Calculated properties

compound & case & functional & remark & quadrupole coupling C_Q of ¹⁷O [MHz] \\
\hline
non-crystalline InGaZnO$_{4}$ & O atom (bonded to 2 In and 2 Zn; 3.78 Å from the defect) at an O vacancy holding one H (charge +1; as H on metal; the missing O was bonded to 1 In, 1 Ga and 1 Zn; nearest metals Ga at 2.0 Å, In at 2.3 Å, Zn at 2.5 Å, Ga at 2.8 Å and Ga at 3.2 Å) & LAK on r2SCAN geometries & such values missed their lab check; a learned potential made the glass & -1.73 \\